Rh(EtCp)(cod) adsorbed on Rh(211) precovered with 1.1 (EtCp) per nm², 1.78 nm² cell, cod: 1,5-cyclooctadiene by optB88-vdW//rev-vdW-DF2 (remark: the same calculation in rev-vdW-DF2 missed its lab check on clean surfaces; an adsorbate's ring lies on the surface, and has nearly left its metal) → energy of adsorption (negative = exothermic) -2.81 eV
SiH$_{3}$SiHSiH$_{3}$* on Si-terminated C54-TiSi$_{2}$(111) precovered by F* at 15.4 nm⁻², lateral cell area: 1.36 nm² by r2SCAN+rVV10//rev-vdW-DF2 (remark: the same calculation in rev-vdW-DF2 missed its lab check on clean surfaces; the surface itself rearranges; the layer rearranges into a lower form than its reference; the layer has a lower arrangement that the search missed; may include a further rebuilding of the surface) → formation energy w.r.t. SiH$_{4}$(g) + H$_{2}$(g) 0.39 eV, ΔΔE_ads vs. clean surface (positive = weaker binding) 1.06 eV
homogeneous gas reaction in which MoI$_{4}$ oxidatively adds N$_{2}$H$_{4}$ to afford Mo(NH$_{2}$)$_{2}$I$_{4}$ by transition-state theory with Eckart tunneling on ωB97M-V//ωB97X-D3(BJ) (remark: this method missed its lab check on rates; a lower saddle may exist; needs a change of spin, so may be far slower; may be far slower at low pressure; a path in another spin may be far faster) → log10 of the per-collision reaction probability at 100 °C for the triplet pathway in the high-pressure limit -16.4, log10 of the per-collision reaction probability at 200 °C for the triplet pathway in the high-pressure limit -14.0, log10 of the per-collision reaction probability at 300 °C for the triplet pathway in the high-pressure limit -12.4, log10 of the per-collision reaction probability at 400 °C for the triplet pathway in the high-pressure limit -11.2
S/Si(100), coverage 3.4 S nm⁻², adsorbed on the clean p(2×2) buckled-dimer reconstruction, A = 1.18 nm² per surface cell by r2SCAN+rVV10 (remark: a rebuilt layer, which a real surface needn't reach) → mean net atomic charge (Bader) of added S with 2 Si neighbors -1.22 e, d(S-Si), mean for added S bonded to 2 Si 2.275 Å
aqueous conversion of [Ce(C6H5O7)(OH)(H2O)4]⁻ (distorted dodecahedral, doublet, ligand bound by 1 alcohol OH and 2 carboxyl O, protonated at coordinated alcohol O) to [Ce(C6H5O7)(OH)(H2O)3]⁻ (pentagonal bipyramidal, doublet, ligand bound by 1 alcohol OH and 2 carboxyl O, protonated at coordinated alcohol O), balanced by liquid water; ligand, in any protonation state: citrate by LC-ωPBE-D3(BJ)/SMD//B3LYP-D4 with no outer waters (remark: not checked against measurements) → standard Gibbs free energy change at 25 °C -12.1 kJ mol⁻¹
aqueous HF etching of the Si–O bond of Si(OH)$_{3}$-OC$_{2}$H$_{5}$ (cluster model of deposited SiO$_{2}$), 3 additional explicit water molecules, 1 M etchant, associative mechanism by ωB97M-V/SMD//B3LYP-D4 (remark: this method missed its lab check) → relative electronic energy of the product complex (separated reactants set to zero) -66.9 kJ mol⁻¹
Zn6 adsorbed on clean wurtzite ZnO(10$\bar{1}$0), lowest-energy structure found, unreacted with the surface by rev-vdW-DF2 (remark: the same calculation in r2SCAN+rVV10 missed its lab check; a larger cell may hold a lower, longer shape) → binding energy per atom relative to isolated adatoms (positive = bound) 0.01 eV, E_(N−1) + E$_{1}$ − E$_{N}$ (adsorbed clusters and isolated adatom) 0.13 eV, formation energy per metal atom (reference: bulk metal) 0.30 eV, average energy per atom needed to remove all atoms of the cluster from the surface to vacuum as free atoms 0.80 eV, E$_{frag}$ (3 + 3 atoms, fragments adsorbed) 0.50 eV
a-InGaO (In:Ga = 1:5), interstitial H (charge 0; as H on metal; nearest metals Ga at 2.2 Å, Ga at 2.9 Å, In at 3.1 Å, Ga at 3.3 Å and Ga at 3.3 Å) by DFT-HSE06 (remark: not checked against measurements; a learned potential made the glass; the structure isn't a minimum in HSE06) → energy of this form relative to the mean of the charge states either side, positive when it is never stable, counting only the hydride at -1 1.91 eV
amorphous oxide with a metal composition of In:Ga:Zn = 2:1:3, Ga atom (bonded to 4 O; to 5 O without the defect; 2.48 Å from the defect) at an O vacancy (charge +2; the missing O was bonded to 2 Ga and 1 Zn; nearest metals Ga at 1.4 Å, Zn at 2.2 Å, Ga at 2.5 Å, Zn at 2.7 Å and Zn at 2.8 Å) by HSE06 on r2SCAN geometries (remark: such values missed their lab check; a learned potential made the glass; includes a lasting rearrangement of the glass) → NQCC C_Q for Ga-71 19.1 MHz
ferroelectric orthorhombic hafnium dioxide, C-Y pair (C$_{\mathrm{O}}$–Y$_{\mathrm{Hf}}$), charge 0, spin 1/2, on the O site with 4 Hf at a mean 2.18 Å, about C1 symmetry, nucleus: C with 1 O at 1.44 Å, 3 Hf at 2.21 to 2.38 Å and 1 Y at 2.59 Å, part of the defect and with the most spin by DFT-HSE06 (remark: the electron may be partly the host's own) → smallest-magnitude principal value of the ¹³C hyperfine tensor -2.18 MHz, intermediate-magnitude principal value of the ¹³C hyperfine tensor -7.18 MHz, ¹³C hyperfine tensor eigenvalue with the largest absolute value 189 MHz, core-polarization correction to the ¹³C Fermi-contact hyperfine coupling -74.1 MHz
gallium(III) arsenide, Ni replacing Ga, neutral defect with 3 unpaired electrons, concentration 1 × 10²⁰ cm⁻³ by HSE06 (partly with r2SCAN force constants) + T-matrix and Boltzmann transport (remark: the same calculation in r2SCAN missed its lab check; leaves out scattering by the defect's spin or reorientation; from a small supercell, whose images affect the defect strongly) → κ$_{lat}$ at room temperature with boundary scattering (L = 20 nm) 6.21 W/m·K, κ$_{lat}$ at room temperature with boundary scattering (L = 100 nm) 12.5 W/m·K, κ$_{lat}$ at room temperature with boundary scattering (L = 1000 nm) 21.0 W/m·K
beta-trisilicon tetranitride, Hf-vacancy pair (Hf$_{\mathrm{Si}}$–V$_{\mathrm{N}}$), charge -1, on the N site with 3 Si at 1.73 Å, atom: Hf with 4 N at 2.05 to 2.79 Å and 2 Si at 2.55 to 2.63 Å, part of the defect by HSE06 ΔSCF on r2SCAN geometries (remark: such values missed their lab check, which had only other elements; the frozen core may make Hf's shifts 10 to 20% too large) → Hf 4f core-level binding energy shift relative to substitutional Hf on the Si site in charge state 0 -1.37 eV
the gas-phase oxidative addition Pt(CH3)2(CO) + Cl2 → Pt(CH3)2Cl2(CO) by PW6B95-D3(BJ) on a saddle from the learned potential OrbMol-v2 (remark: not checked against measurements; DFT didn't confirm this saddle) → saddle-point electronic energy on the singlet PES relative to the reactant asymptote 14.8 kJ mol⁻¹
MgZnO2 (Pmc21) with Zr on 3.12% of the Mg sites (6.6×10²⁰ cm⁻³), ordered alloy, periodic array of neutral dopants, at the undoped r2SCAN lattice, no spin-orbit coupling by LAK on r2SCAN geometries (remark: not checked against measurements) → doped-to-undoped band velocity ratio at the Fermi surface, corrected for supercell band folding 1, unfolded-band spectral weight at k$_{F}$ 96 %, relative Zr weight in the band's Fermi-surface states 1.0 %, fraction of the band on the replaced host atom prior to doping, at the Fermi surface 0.3 %
gallium(III) nitride, Fe-In pair (Fe$_{\mathrm{Ga}}$–In$_{\mathrm{Ga}}$), charge +1, spin 2, about Cs symmetry, nucleus: Ga with 4 N at 1.93 to 1.99 Å, 3.24 Å from the atom with the most spin, mean of 2 alike by r2SCAN on HSE06 geometries → ⁶⁹Ga quadrupole coupling constant 11.2 MHz, N↑ − N↓ in the atom's Voronoi cell 0.009 electrons
slab of Ge(111) whose top-layer atoms are each capped with one H, etch step (*Ge)GeHCl2 + HF(g) + H2O(g) → *GeH + GeHCl2F(g) + H2O(g) (HF breaking the last Ge-Ge back bond, with H2O as the proton's relay), 1.25 nm² slab model by HSE06-D3(BJ)//r2SCAN+rVV10 (remark: r2SCAN+rVV10 missed its lab check on barriers; a lower path may exist) → reaction barrier measured from the adsorbed initial state 2.19 eV, energy of the transition state with respect to the infinitely separated reactants 1.40 eV, ΔE‡_rev (adsorbed products → TS) 1.46 eV, overall E$_{a}$ (max. rise from any state to a later one, incl. desorption) 2.19 eV
amorphous oxide with a metal composition of In:Ga:Zn = 2:1:2, O atom (bonded to 1 In and 2 Ga at 1.83 to 2.15 Å), quenched, defect-free, sample ID 7 by DFT-r2SCAN (remark: such values missed their lab check; a learned potential made the glass) → oxygen-17 quadrupolar coupling C_Q 4.86 MHz, quadrupole asymmetry parameter η 0.75
gas-phase protolysis Ti(N(CH3)2)4 + (CH3)2NNH2 → Ti(CH3N(CH3)NH)(N(CH3)2)3 + HN(CH3)2 by transition-state theory with Eckart tunneling on ωB97M-V//ωB97X-D3(BJ) (remark: this method missed its lab check on rates) → log10 per-collision reaction probability (HPL, 100 °C) -12.3, log10 per-collision reaction probability (HPL, 200 °C) -11.4, log10 per-collision reaction probability (HPL, 300 °C) -10.7, log10 per-collision reaction probability (HPL, 400 °C) -10.1
AlN, layered hexagonal, buckling suppressed by constraint, cation-site dopants Sr (8.33%) and Si (8.33%), unstressed, disorder represented by a single Al$_{40}$Sr$_{4}$Si$_{4}$N$_{48}$ quasirandom cell by r2SCAN+rVV10 → average AIM (Bader) charge of Al 2.51 e, average AIM (Bader) charge of Sr 1.36 e, average AIM (Bader) charge of Si 3.12 e, average AIM (Bader) charge of N -2.46 e
α-quartz silicon dioxide [#154], Zr-O pair (Zr$_{\mathrm{Si}}$–O$_{\mathrm{i}}$), charge +1, spin 1/2, about C1 symmetry, nucleus: Si with 4 O at 1.60 to 1.64 Å, 3.52 Å from the atom with the most spin by DD-PBE0 on HSE06 geometries (remark: the isotropic part lacks core polarization) → isotropic ²⁹Si hyperfine parameter A$_{iso}$ -0.19 MHz, axial spin-dipolar term b of the ²⁹Si A-tensor (A∥ = a$_{iso}$ + 2b) -0.32 MHz
cubic ordered In$_{0.25}$Al$_{0.75}$P [#215], Pd replacing Al, ordered alloy by r2SCAN with HSE06 band edges (remark: less sure for a partly filled d or f shell; the host's gap may be too narrow) → transition level ε(+1/0) measured from the VBM 0.65 eV, transition level ε(+1/0) measured down from the CBM 1.75 eV, transition level ε(0/-1) measured from the VBM 1.15 eV, transition level ε(0/-1) measured down from the CBM 1.25 eV, transition level ε(-1/-2) measured from the VBM 1.93 eV, transition level ε(-1/-2) measured down from the CBM 0.47 eV
cubic molybdenum(210) surface [#229], slab thickness 15.5 Å, stepped cleavage surface, lateral cell dimensions 3.15 × 14.09 Å, Mo at depth 1.19 Å from the uppermost atom by DFT-r2SCAN (remark: r2SCAN probably overstates the clean faces' magnetism) → Bader charge 0.02 e, nearest-neighbour Mo-Mo distance 2.547 Å
rutile SnO2 [P42/mnm], C on O's site, net spin 1 μB at charge +5 and 0 μB at charge +4, in a metastable form at charge +5 by DFT-r2SCAN (remark: it has rearranged away from the named sites; one charge is never the lowest (negative U); the same atoms are lower as another defect; an unsure charge correction; one charge would lose its carrier to a band; such energies were too low in their lab check) → vertical emission energy for radiative electron capture at charge state +5 0.83 eV, Franck-Condon photoionization energy for hole release from charge +5 0.94 eV
gaseous PbBr3, name: lead tribromide by binary-encounter-Bethe (BEB) theory on G0W0 levels//ωB97X-D3(BJ) (remark: not checked against measurements; too low, as an outer core shell is left out) → total electron-impact ionization cross section at 70 eV 17.1 Å², total electron-impact ionization cross section at 100 eV 15.7 Å², total electron-impact ionization cross section at 200 eV 11.5 Å², total electron-impact ionization cross section at 500 eV 6.31 Å², total electron-impact ionization cross section at 1000 eV 3.72 Å²